First-principles data

Compound, Symmetry, System, Theory, Remark, Result, lab value
Cu4P8Si, "I41/a, No. 88", (1 0 1) surface, r2SCAN, -, surface energy per unit area 0.85 J/m^2, -
MnMo7Br16Cl8, Cm, -, r²SCAN+U+rVV10, the magnetic order is undecided, net spin moment 0.03 Bohr magnetons per atom, -
Ba2Ga3Ge, "P-6m2, No. 187", (20-23) surface, r²SCAN+rVV10, -, surface energy per unit area 0.79 J/m^2, -
AgAsMoO6, "Pnma, No. 62", -, r2SCAN, -, electronic contribution to the dielectric constant from r2SCAN 4.51, -
MgZn2As2, P-3m1, -, r²SCAN+rVV10, -, effective mass of electrons 0.19 mₑ, -
Bi4Pd15Pt, "P4/mmm, No. 123", -, r2SCAN, -, net spin moment 0.00 Bohr magnetons per atom, -
β-silver metavanadate, "Cm, No. 8", -, HSE06, -, theoretical minimum vertical gap between the valence and conduction bands 2.87 eV, -
Cu2HgSe2SiTe2, "C2, No. 5", (2 1 0) surface, "HSE06, as a correction to r²SCAN+rVV10", -, ionisation energy calculated with HSE06 5.35 eV; electron affinity (EA) from the HSE06 hybrid functional 4.51 eV, -
Hf2BN, Cmcm, (111) surface, r2SCAN, -, WF 3.19 eV, -
Nd3HoZr4O14, R-3m, (20-25) surface, r2SCAN, -, surface energy per unit area 1.29 J/m^2, -
chalcopyrite cadmium tin phosphide, -, -, evGW0 from r²SCAN, -, minimum direct band gap (evGW0) 1.23 eV, "band gap = 1.17 eV (chalcopyrite, direct, lowest interband transition A)"
NaTl-type CdLi, "Fd-3m, No. 227", (1 1 1) surface, r2SCAN, -, WF 3.04 eV, -
Cl3Re6Se8Tl, "P-1, No. 2", -, r²SCAN+rVV10, -, theoretical density 8.24 g/cm^3; decomposition energy (negative if stable) -10 meV atom⁻¹; cohesive energy of the solid 4.88 eV atom⁻¹, -
Sr3GeO, Pnma, -, r²SCAN+rVV10, -, theoretical density 4.59 g/cm^3; decomposition energy (negative if stable) -22 meV atom⁻¹; cohesive energy of the solid 4.19 eV atom⁻¹, -
RuSb2U, "P4/nmm, No. 129", -, r²SCAN+rVV10, -, shear modulus μ 60 GPa; elastic modulus (E) 147 GPa, -
Ga4La2O9, "Pbam, No. 55", -, r²SCAN+rVV10, -, shear modulus μ 54 GPa; elastic modulus (E) 142 GPa, -
Ag2F7Zr, "Cmcm, No. 63", -, r²SCAN+rVV10, -, ΔE_f -2.57 eV atom⁻¹, -
HfIrCu, Imma, (001) surface, r2SCAN, -, WF 4.11 eV, -
Zr4Re3, P6/mmm, (0001) surface, r2SCAN, -, surface energy per unit area 2.00 J/m^2, -
Fe7Mn6, "R3m, No. 160", -, r2SCAN, -, ΔE_f 0.07 eV atom⁻¹, -
Au3In3Sr, "Pmmn, No. 59", neutral gold-site vacancy, r2SCAN, -, ΔM_tot per vacancy 0.00 μB, -
sodium hexabromorhenate, "P-31m, No. 162", -, r²SCAN+rVV10, -, sliding barrier ΔE_slide 1.09 meV/Å²; barrier height for layer gliding (at the higher-barrier gap where there are two) 1.09 meV/Å², -
AsB8O24Sb7Sr24, "P-3m1, No. 164", -, r²SCANh, -, net spin moment 0.00 Bohr magnetons per atom, -
Ba4Ca3, "I4/mmm, No. 139", (0 0 1) surface, r2SCAN, -, OH adsorption energy (r2SCAN) -2.28 eV, -